Calculated properties

[r2SCAN, against HSE06's band edges] ZnAlON (Pca21), aluminum-site beryllium (Be_Al): defect's acceptor level, above the valence-band top = 1.37 eV, defect's deepest level, from the nearer band edge = 1.37 eV
[r2SCAN+rVV10, against HSE06's band edges] Mg4CrN4Se (I-4), magnesium-site lithium (Li_Mg): defect's acceptor level, above the valence-band top = 0.67 eV, defect's deepest level, from the nearer band edge = 0.67 eV, defect's classical barrier to capture = 1.62 eV
[r2SCAN+rVV10, against HSE06's band edges] K3Na2In4I9 (I4/mmm), indium-site vacancy (V_In): defect's acceptor level, above the valence-band top = 0.36 eV, defect's deepest level, from the nearer band edge = 0.36 eV
[r2SCAN+rVV10, against HSE06's band edges] Al3SbBr6 (P21), Be on Al's site: defect's acceptor level, above the valence-band top = 1.46 eV, defect's deepest level, from the nearer band edge = 1.46 eV, peak energy of the acceptor's emission = 2.06 eV, defect's classical barrier to capture = 1.50 eV
[r2SCAN, against HSE06's band edges] La3VO7 (P63), lanthanum-site calcium (Ca_La): defect's acceptor level, above the valence-band top = 1.08 eV, defect's deepest level, from the nearer band edge = 1.08 eV
[r2SCAN+rVV10, against HSE06's band edges] CdTe, tellurium-site antimony (Sb_Te): defect's acceptor level, above the valence-band top = 0.52 eV, defect's deepest level, from the nearer band edge = 0.52 eV, peak energy of the acceptor's emission = 0.87 eV, defect's classical barrier to capture = 1.02 eV
[r2SCAN, against HSE06's band edges] KCuU2V2O12 (P21/c), oxygen-site nitrogen (N_O): defect's acceptor level, above the valence-band top = 0.84 eV, defect's deepest level, from the nearer band edge = 0.84 eV
[r2SCAN, against HSE06's band edges] LaVO4 (Cmce), Si on V's site: defect's acceptor level, above the valence-band top = 1.66 eV, defect's deepest level, from the nearer band edge = 1.66 eV
[a hydrogen-like model (on r2SCAN's band mass)] ZnAlNS (Pca21), aluminum-site beryllium (Be_Al) (remark: a hydrogen-like estimate): defect's acceptor level, above the valence-band top = 0.12 eV, defect's deepest level, from the nearer band edge = 0.12 eV
[r2SCAN, against HSE06's band edges] Cu4TiS4 (P-43m), sulfur-site phosphorus (P_S): defect's acceptor level, above the valence-band top = 1.10 eV, defect's deepest level, from the nearer band edge = 1.10 eV, peak energy of the acceptor's emission = 1.31 eV, defect's classical barrier to capture = 7.00 eV
[r2SCAN+rVV10, against HSE06's band edges] CsAlTe2 (C2/c), Be on Al's site: defect's acceptor level, above the valence-band top = 0.88 eV, defect's deepest level, from the nearer band edge = 0.88 eV
[r2SCAN+rVV10, against HSE06's band edges] AlRhBr2Cl4 (P-1), aluminum-site beryllium (Be_Al): defect's acceptor level, above the valence-band top = 1.35 eV, defect's deepest level, from the nearer band edge = 1.14 eV